Computed values

Formula  System  Functional  Remark  Result
atomic I adsorbed on Ru(0001) precovered with 1.3 dmpd per nm²  1.59 nm² cell, dmpd: 2,4-dimethylpentadienyl  rev-vdW-DF2  this method missed its lab check on clean surfaces  adsorbate binding energy (negative = attractive) -3.64 eV
C2H2/m-HfO2(-111) (clean surface)  coverage 0.76 × 10¹⁴ cm⁻², molecular state  rev-vdW-DF2//r2SCAN+rVV10  -  electronic adsorption energy ΔE_ads, exothermic negative -1.02 eV